{"compound": "pristine Cu(111)", "system": "tetrakis(dimethylamido)hafnium adsorbed on a full inhibitor layer of octylphosphonic acid (bound by OctPO3H2 → PC8H18O3* + ½ H2; 5.4 per nm²), less one molecule per cell,, 1.48 nm² cell", "method": "rev-vdW-DF2//r2SCAN+rVV10", "remark": "not checked against measurements; the reference layer relaxed to a lower form", "E_ads of the molecule (negative = bound) [eV]": -0.44}
{"compound": "amorphous SiO2 with 4.1 OH per nm²", "system": "reaction O-H* + Co(iPr-amd)2 → O-Co(iPr-amd)* + HiPr-amd (Co(iPr-amd)2 = bis(N,N'-diisopropylacetamidinato)cobalt) at a full inhibitor layer of (dimethylamino)trimethylsilane (bound by SiMe3(NMe2) + H* → SiC3H9* + C2H7N; 2.8 per nm²), less one molecule per cell,, 1.45 nm² cell, gas at 10 Pa", "method": "transition-state theory on r2SCAN+rVV10", "remark": "not checked against measurements; one patch of a glass that a learned potential made; the slab has a lower form; with estimated vibrations", "base-10 logarithm of the product desorption rate constant in s⁻¹ at 250 °C": 7.7, "log10 of the reactive sticking coefficient at 250 °C": -5.3}
{"compound": "bare Ru(0001)", "system": "reaction RuCpEt(CO)2 → Ru(C5H5)Et(CO)* + CO* (RuCpEt(CO)2 = dicarbonyl(cyclopentadienyl)(ethyl)ruthenium) at a full inhibitor layer of acetylacetone (enol) (bound by Hacac → C5H7O2* + ½ H2; 2.5 per nm²), less one molecule per cell,, 1.57 nm² cell, gas at 10 Pa", "method": "transition-state theory on optB88-vdW//r2SCAN+rVV10", "remark": "not checked against measurements; from a constrained structure, not a true saddle; the top may be a constrained point on the way into the layer; with estimated vibrations", "log10(k/s⁻¹) from the adsorbed state at 250 °C": 4.2}
{"compound": "pristine W(110)", "system": "reaction WF6 → WF5* + F*, 1.13 nm² cell", "method": "optB88-vdW//r2SCAN+rVV10", "remark": "r2SCAN+rVV10 missed its lab check on barriers; a lower, reacted state exists", "surface reaction barrier starting from the adsorbed state [eV]": 0.10}
{"compound": "bare Rh(111)", "system": "reaction MoO2Cl2 → MoO2Cl* + Cl* at a full inhibitor layer of (dimethylamino)trimethylsilane (bound by SiMe3(NMe2) → SiC5H14N* + ½ H2; 2.0 per nm²), 0.99 nm² cell, gas at 10 Pa", "method": "transition-state theory on r2SCAN+rVV10", "remark": "not checked against measurements; r2SCAN+rVV10's magnetism here may be an artefact; the product can fall back, so it assumes a further step that takes 1 s; with estimated vibrations", "log10 of the net turnover frequency in s⁻¹ at 250 °C, neglecting competing reactions": 2.7, "log10 of the net turnover frequency in s⁻¹ at 400 °C, neglecting competing reactions": 4.0, "log10 of the net turnover frequency in s⁻¹ at 550 °C, neglecting competing reactions": 3.2}
{"compound": "bare TiN(100)", "system": "tricarbonyl(trimethylenemethane)ruthenium adsorbed on a full inhibitor layer of butanoic acid (bound by nPrCOOH → C4H7O2* + ½ H2; 5.6 per nm²), less one molecule per cell,, 1.78 nm² cell", "method": "optB88-vdW//r2SCAN+rVV10", "remark": "not checked against measurements; its electronic state is in doubt", "E_ads of the molecule (negative = bound) [eV]": -0.54}
{"compound": "amorphous HfO2 surface with an OH density of 6.7 nm⁻²", "system": "HfCl4 adsorbed on a full inhibitor layer of benzotriazole (bound by benzotriazole + OH* → C6H4N3* + H2O; 4.2 per nm²), less one molecule per cell,, 1.19 nm² cell", "method": "transition-state theory on r2SCAN+rVV10", "remark": "not checked against measurements; it binds more strongly between the inhibitors; one patch of a glass that a learned potential made; rates may be too high at low temperature; with estimated vibrations", "molecular desorption activation energy from the local Arrhenius slope at 250 °C [eV]": 1.10, "log10 of the pre-exponential factor for molecular desorption in s⁻¹ at 250 °C": 18.8, "log10(k_des/s⁻¹) for molecular desorption at 150 °C": 5.7, "log10(k_des/s⁻¹) for molecular desorption at 250 °C": 8.2, "log10(k_des/s⁻¹) for molecular desorption at 350 °C": 9.9}
{"compound": "amorphous Al2O3 surface with an OH density of 7.2 nm⁻²", "system": "reaction O-H* + InMe3 → O-InMe2* + CH4 (InMe3 = trimethylindium) at a full inhibitor layer of aniline (bound by aniline + OH* → C6H6N* + H2O; 4.5 per nm²), 1.11 nm² cell, gas at 10 Pa", "method": "transition-state theory on HSE06-D3(BJ)//r2SCAN+rVV10", "remark": "not checked against measurements; one patch of a glass that a learned potential made; the slab has a lower form; with estimated vibrations", "log10 of the net turnover frequency in s⁻¹ at 150 °C, neglecting competing reactions": -15.7, "log10 of the net turnover frequency in s⁻¹ at 250 °C, neglecting competing reactions": -13.4, "log10 of the net turnover frequency in s⁻¹ at 350 °C, neglecting competing reactions": -11.7}
{"compound": "hydroxylated monoclinic ZrO2(-111), with 4.5 bridging OH per nm², carrying the product of O-H* + Mo(NMe2)4 → O-Mo(NMe2)3* + HNMe2", "system": "reaction Mo(NMe2)3* + H2 → MoH(NMe2)2* + HNMe2 (with further changes of bonds), 1.33 nm² cell", "method": "HSE06-D3(BJ)//r2SCAN+rVV10", "remark": "not checked against measurements; other bonds change too; the precursor's own reaction is doubtful", "E(separated products) − E(separated reactants) [eV]": 0.77}
{"compound": "amorphous MoO3 with 4.1 OH per nm² (a model of molybdenum's native oxide), carrying the product of O-H* + Mo(NtBu)2(NMe2)2 → O-Mo(NtBu)2(NMe2)* + HNMe2", "system": "reaction Mo(NtBu)2(NMe2)* + H2 → MoH(NtBu)(NHtBu)(NMe2)*, 1.46 nm² cell, gas at 10 Pa", "method": "transition-state theory on optB88-vdW//r2SCAN+rVV10", "remark": "not checked against measurements; from a constrained structure, not a true saddle; one patch of a glass that a learned potential made; with estimated vibrations", "log10(k/s⁻¹) from the adsorbed state at 250 °C": -0.4}
{"compound": "bare Co(0001)", "system": "reaction RuCpEt(CO)2 → Ru(C5H5)Et(CO)* + CO* (RuCpEt(CO)2 = dicarbonyl(cyclopentadienyl)(ethyl)ruthenium), 0.84 nm² cell", "method": "optB88-vdW//r2SCAN+rVV10", "remark": "not checked against measurements", "reaction energy from the separated reactants to the adsorbed products, with the surface annealed [eV]": -2.48}
{"compound": "Si(100)-(2×1), with one H on each dimer atom, carrying the product of Si-H* + Ru(EtCp)(dmpd) → Si-Ru(EtCp)* + Hdmpd", "system": "H2 adsorbed, 1.18 nm² cell", "method": "transition-state theory on optB88-vdW//r2SCAN+rVV10", "remark": "not checked against measurements; the reference surface relaxed to a lower form", "molecular desorption activation energy from the local Arrhenius slope at 250 °C [eV]": 0.21, "log10(k_des/s⁻¹) for molecular desorption at 150 °C": 9.3, "log10(k_des/s⁻¹) for molecular desorption at 250 °C": 9.8, "log10(k_des/s⁻¹) for molecular desorption at 350 °C": 10.1, "log10(k_des/s⁻¹) for molecular desorption at 450 °C": 10.3}
{"compound": "amorphous MoO3 with 4.1 OH per nm² (a model of molybdenum's native oxide) versus amorphous SiO2 with 4.1 OH per nm²", "system": "initial uptake of (1,3-cyclohexadiene)(p-cymene)ruthenium with no inhibitor, precursor at 10 Pa", "method": "transition-state theory on HSE06-D3(BJ)//r2SCAN+rVV10 (no better than guessing on published processes)", "remark": "r2SCAN+rVV10 missed its lab check on sticking probabilities; first steps on ideal surfaces, not a film's selectivity; one patch of a glass that a learned potential made; the limits are for a further step that takes 1 s or no time; the slab has a lower form; this approach missed its lab check on selectivity; uptake on SiO2 may be too low; uptake on oxidised Mo is rough", "lower bound on log₁₀(r_Mo,ox/r_SiO2) for oxidized Mo at 150 °C": 1.0, "lower bound on log₁₀(r_Mo,ox/r_SiO2) for oxidized Mo at 250 °C": -6.8, "lower bound on log₁₀(r_Mo,ox/r_SiO2) for oxidized Mo at 350 °C": -5.9, "upper limit of log10 of the uptake rate on oxidized Mo over that on SiO2 at 150 °C": 8.2, "upper limit of log10 of the uptake rate on oxidized Mo over that on SiO2 at 250 °C": 10.5, "upper limit of log10 of the uptake rate on oxidized Mo over that on SiO2 at 350 °C": 6.2}
{"compound": "non-crystalline TiO2 with 4.1 OH groups per square nanometre and Mo(=NtBu)2(NMe2) grafted onto O by dimethylamine elimination between Mo(=NtBu)2(NMe2)2 and a surface O-H group", "system": "reaction Mo(NtBu)2(NMe2)* + H2 → MoH(NtBu)(NHtBu)(NMe2)* (with further changes of bonds), 1.46 nm² cell, gas at 10 Pa", "method": "transition-state theory on ωB97M-V//r2SCAN+rVV10", "remark": "not checked against measurements; one patch of a glass that a learned potential made; other bonds change too; the precursor's own reaction is doubtful; with estimated vibrations", "log10(k/s⁻¹) from the adsorbed state at 250 °C": 6.4}
{"compound": "amorphous RuO2 film on Ru(0001) bearing 3.8 OH/nm² (model of the native oxide on Ru)", "system": "MoCl5 adsorbed on a full inhibitor layer of acetylacetone (enol) (bound by Hacac + OH* → C5H7O2* + H2O; 2.5 per nm²), 1.57 nm² cell, gas at 10 Pa", "method": "transition-state theory on optB88-vdW//r2SCAN+rVV10", "remark": "not checked against measurements; its electronic state is in doubt; one patch of a glass that a learned potential made; with estimated vibrations", "log10 θ_eq of the intact molecule at 400 °C, neglecting reactions": -1.6}
{"compound": "bare NiSi(010), in the setting Pnma, whose b is the shortest axis", "system": "Mo(CO)6 adsorbed, 1.13 nm² cell", "method": "transition-state theory on optB88-vdW//r2SCAN+rVV10", "remark": "not checked against measurements; the slab has a lower form", "molecular desorption activation energy from the local Arrhenius slope at 250 °C [eV]": 0.99, "log10(k_des/s⁻¹) for molecular desorption at 150 °C": 7.5, "log10(k_des/s⁻¹) for molecular desorption at 250 °C": 9.8, "log10(k_des/s⁻¹) for molecular desorption at 350 °C": 11.3, "log10(k_des/s⁻¹) for molecular desorption at 450 °C": 12.4}
{"compound": "bare TiSi2 (C54) (001)", "system": "MoCl5 adsorbed on a full inhibitor layer of 3-hexyne (bound by hexyne → C6H9* + H*; 2.6 per nm²), less one molecule per cell,, 1.57 nm² cell, gas at 10 Pa", "method": "transition-state theory on rev-vdW-DF2//r2SCAN+rVV10", "remark": "not checked against measurements; the slab has a lower form; with estimated vibrations", "log10 θ_eq of the intact molecule at 400 °C, neglecting reactions": 0.0}
{"compound": "W native oxide, modeled as a-WO3 with 4.1 OH/nm²", "system": "MoCl5 adsorbed on a full inhibitor layer of ethanol (bound by EtOH + OH* → C2H5O* + H2O; 3.4 per nm²), 1.46 nm² cell, gas at 10 Pa", "method": "transition-state theory on rev-vdW-DF2//r2SCAN+rVV10", "remark": "not checked against measurements; one patch of a glass that a learned potential made; with estimated vibrations", "log10 θ_eq of the intact molecule at 400 °C, neglecting reactions": -7.5}
{"compound": "clean (100) surface of TiC", "system": "tricarbonyl(trimethylenemethane)ruthenium adsorbed on a full inhibitor layer of butanethiol (bound by BuSH → C4H9S* + H*; 2.5 per nm²), 1.21 nm² cell, gas at 10 Pa", "method": "transition-state theory on rev-vdW-DF2//r2SCAN+rVV10", "remark": "not checked against measurements; with estimated vibrations", "log10 θ_eq of the intact molecule at 250 °C, neglecting reactions": -9.4}
{"compound": "OH-terminated wurtzite ZnO(0001) with a bridging hydroxyl density of 5.6 nm⁻²", "system": "reaction O-H* + HfCp(NMe2)3 → O-Hf(C5H5)(NMe2)2* + HNMe2 (HfCp(NMe2)3 = (cyclopentadienyl)tris(dimethylamido)hafnium), 1.08 nm² cell, gas at 10 Pa", "method": "transition-state theory on rev-vdW-DF2//r2SCAN+rVV10", "remark": "this method missed its lab check on sticking probabilities; a lower path may exist; a lower, reacted state exists; includes a rearrangement of the surface; other bonds change too; the adsorbed molecule has a nearly broken bond; the polar slab has an unscreened field", "Arrhenius activation energy at 250 °C, relative to the adsorbed state [eV]": 0.03, "log10(k/s⁻¹) from the adsorbed state at 250 °C": 12.2}
{"compound": "F/NH-terminated amorphous Si3N4 (4.3 F nm⁻², 4.3 NH nm⁻²)", "system": "bis(ethylbenzene)molybdenum adsorbed, 1.16 nm² cell, gas at 10 Pa", "method": "transition-state theory on optB88-vdW//r2SCAN+rVV10", "remark": "not checked against measurements; a structure isn't fully relaxed; crowded by its periodic images; one patch of a glass that a learned potential made; the slab has a lower form", "log10 θ_eq of the intact molecule at 250 °C, neglecting reactions": -3.3}
{"compound": "Si0.5Ge0.5(100), with OH on each dimer's Si and H on its Ge, on alternate sides of the row", "system": "reaction O-[C3H9Si]* + MoCl5 → O-MoCl4* + [C3H9Si]Cl at a full inhibitor layer of (dimethylamino)trimethylsilane (bound by SiMe3(NMe2) + H* → SiC3H9* + C2H7N; 3.3 per nm²), 1.22 nm² cell, gas at 10 Pa", "method": "transition-state theory on rev-vdW-DF2//r2SCAN+rVV10", "remark": "not checked against measurements; a higher saddle may lie on the way; an electron may have moved between the precursor and the surface; from a constrained structure, not a true saddle; one random arrangement of the alloy; with estimated vibrations", "log10 of the net turnover frequency in s⁻¹ at 250 °C, neglecting competing reactions": -31.1, "log10 of the net turnover frequency in s⁻¹ at 400 °C, neglecting competing reactions": -24.1, "log10 of the net turnover frequency in s⁻¹ at 550 °C, neglecting competing reactions": -19.7}
{"compound": "AlN(0001), with NH2 on three in four of the top Al atoms and NH3 on the rest, carrying the product of Ru(chd)(CO)3 → Ru(chd)(CO)2* + CO", "system": "H2 adsorbed, 1.00 nm² cell", "method": "transition-state theory on optB88-vdW//r2SCAN+rVV10", "remark": "not checked against measurements; the polar slab has an unscreened field", "molecular desorption activation energy from the local Arrhenius slope at 250 °C [eV]": 0.25, "log10(k_des/s⁻¹) for molecular desorption at 150 °C": 12.5, "log10(k_des/s⁻¹) for molecular desorption at 250 °C": 13.0}
{"compound": "rutile SnO2(110) terminated by 4.7 terminal and 4.7 bridging OH groups per nm²", "system": "tricarbonyl(2,3-dimethylbutadiene)ruthenium adsorbed, 1.29 nm² cell", "method": "r2SCAN+rVV10", "remark": "sensitive to the slab's thickness", "μ_cell(after adsorption) − μ_cell(before adsorption), positive for the positive end outward [e Å]": -0.30, "zero-point energy correction to the adsorption energy [eV]": 0.01, "adsorption entropy from harmonic vibrational frequencies at 250 °C and 1 bar [J/(mol K)]": -186}